the aqueous cleavage of the Si-O bond of SiF3-OSi(OH)3 (a cluster model of SiO2) by F⁻, 6 further explicit waters, etchant at 1 mol/L, associative path | ωB97M-V/C-PCM//B3LYP-D4 (remark: this method missed its lab check; the change with temperature is unreliable) | log10 of the Eyring rate per bond in s⁻¹ (80 °C, 1 mol/L of etchant): 8.2
CuI [F-43m], tensile axis ∥ [111], all other σij = 0 | r2SCAN | true tensile stress (at 1% tensile strain): 0.59 GPa | true tensile stress (at 2.5% tensile strain): 1.45 GPa | true tensile stress (at 5% tensile strain): 2.88 GPa | true tensile stress (at 7.5% tensile strain): 4.29 GPa | true tensile stress (at 10% tensile strain): 5.55 GPa | true tensile stress (at 12.5% tensile strain): 6.66 GPa
bare Ge(100), with buckled dimers (p(2×2)), N atom (in C9H17N2Zr; bonded to 2 C and Zr) of the adsorbed product of the step ZrCp(NMe2)3 → Zr(C5H5)(NMe2)2* + NMe2*, coverage 0.78 per nm² | r2SCAN ΔSCF on r2SCAN+rVV10 geometries (remark: its lab check passed, but had no case like this; the product may have lower forms) | core-level N 1s binding energy (from the vacuum level of the adsorbate-free surface, calibrated to one measured line): 403.33 eV
gaseous InF3(PMe3), name: trifluoro(trimethylphosphine)indium | G0W0@ωB97X-D3(BJ)//ωB97X-D3(BJ) (remark: not checked against measurements) | binding energy of occupied level 14 (counted from the highest, with levels of like energy grouped): 24.4 eV | binding energy of occupied level 15 (counted from the highest, with levels of like energy grouped): 24.5 eV | binding energy of occupied level 16 (counted from the highest, with levels of like energy grouped): 26.0 eV | binding energy of occupied level 17 (counted from the highest, with levels of like energy grouped): 33.9 eV
alpha-Al2O3 [R-3c], C on Al's site, net spin 1 μB at charge 0 and 0 μB at charge -1 | r2SCAN (remark: it has rearranged away from the named sites) | mass-weighted displacement ΔQ between the charge states (0/-1): 2.53 amu^½ Å | largest displacement of an atom between the charge states (0/-1): 0.33 Å
interstitial O near the interface of amorphous Al2O3 on bixbyite In2O3(001), 7.5 Å into the bixbyite In2O3 from interface 1, bonded to 1 In + 2 O at charge +2, bonded to 4 In at charge -2, Fermi level at the VBM of bixbyite In2O3, against O2 molecules | HISS (remark: one site in one model; the defect moves or rebonds away from this site; its depth differs with its charge; not checked against measurements) | formation energy (charge -1): 5.12 eV | formation energy (charge -2): 7.53 eV
decomposition of adsorbed RuCl2(CO)3 to adsorbed RuCl2(CO)2 and adsorbed CO on Ru(0001) with 3.9 preadsorbed Cl atoms per nm², simulation cell of 1.02 nm² in the surface plane | harmonic transition-state theory on RPBE//rev-vdW-DF2 (remark: the layer rearranges into a higher form than its reference, and a lower one may exist; the saddle has no imaginary mode on a rigid slab; may be too fast, as any rise to the separated fragments isn't counted) | log10 of the forward rate constant in s⁻¹ (200 °C): 8.7 | log10 of the forward rate constant in s⁻¹ (300 °C): 9.2 | log10 of the forward rate constant in s⁻¹ (400 °C): 9.6
parallel-stacked bilayer WSi2N4 (AbBcBbA BcCaCcB), under a normal load of 1 GPa, stacking sequence read from the bottom, uppercase = anion | LDA (remark: not checked against measurements) | valence band maximum relative to the vacuum above: -5.124 eV | conduction band minimum relative to the vacuum above: -3.271 eV